| compound | space group | functional | lowest optical phonon at the zone centre (negative if imaginary) [cm⁻¹] |
|---|---|---|---|
| Fe2Co5 | C2/m | EAM (force field) | 112.9 |
| Hf4PtS8Se2 | Cm | PET-MAD-S 1.6+D3(BJ) (machine-learned potential) | 40.00 |
| ordered Cd₀.₈Zn₀.₂Te | Imm2 | DFT-PBE | 30.32 |
| ZrGaH₃ (zirconium gallium hydride) | Cmcm | SevenNet-0 (machine-learned potential) | -228.3 |
| In₃Al₂As₂Sb₃ | Imm2 | DFT-PBE | 36.75 |
| W2MoN3 | P-62m | PET-MAD-S 1.6 (machine-learned potential) | 30.43 |
| KSn₂AsBr₂ | P-6m2 | DFT-PBEsol | 48.40 |
| Na₃HF₂ | C2/m | PET-MAD-S 1.6 (machine-learned potential) | 146.7 |
| InGa₂P₂As | Cm | DFT-PBEsol | 70.05 |
| Au-In-Sn compound AuInSn | R-3m | SevenNet-l3i5 (machine-learned potential) | 27.50 |
| Cd₂HgSeTe₂ | P3m1 | Stillinger-Weber (force field) | 40.22 |
| Mo3MnAl2 | P4mm | MACE-MPA-0 (machine-learned potential) | 94.51 |
| MnRhP4 | P2/m | DFT (LDA) | 191.2 |
| In3GaSb4 | Cm | PET-MAD-S 1.6 (machine-learned potential) | 38.05 |
| Ge₂SiP₃ | Cm | SevenNet-l3i5+D3(BJ) (machine-learned potential) | 52.97 |
| In₆P₃Sb₂As | Cm | DFT-PBEsol | 41.23 |
| AuCuSn2 | P-3m1 | PET-OMat-S (machine-learned potential) | 75.47 |
| CrSnO4 | Cmmm | PET-OMat-S (machine-learned potential) | -192.5 |
| GaAlNP | P3m1 | PET-OMat-S (machine-learned potential) | 121.3 |
| Ag-Cu-Al compound AgCuAl₃ | P3m1 | DFT-PBEsol | 95.27 |
| Pb6S5Se | C2/m | PET-OMat-S (machine-learned potential) | 23.33 |
| Co-Al compound CoAl₇ | P2/m | PET-OMat-S (machine-learned potential) | -46.20 |
| ScTaS₆ (scandium tantalum sulfide) | Pm | SevenNet-l3i5+D3(BJ) (machine-learned potential) | 67.73 |
| CdHgSTe | R3m | PET-OMat-S (machine-learned potential) | 14.99 |
| ScInO₃ (scandium indium oxide) | R-3 | MACE-MPA-0 (machine-learned potential) | 134.1 |
| Ru-Rh-Co compound RuRhCo₂ | P4/mmm | MACE-MPA-0 (machine-learned potential) | 115.0 |
| Ru₂SnSeS₂ | Pc | DFT-PBEsol | 100.2 |
| ZrSn2PtSe8 | P2/m | PBE+D3(BJ) | -91.27 |
| In₄P₂AsSb | Cm | DFT-PBEsol | 35.53 |
| ordered Mg₀.₅Hg₀.₅I₂ | P2₁/m | PBE+D3(BJ) | 15.42 |
| Ga₂AlP₂As | Cm | PET-MAD-S 1.6 (machine-learned potential) | 91.94 |
| ordered In₀.₄Ga₀.₆As | Cm | MACE-MPA-0+D3(BJ) (machine-learned potential) | 49.26 |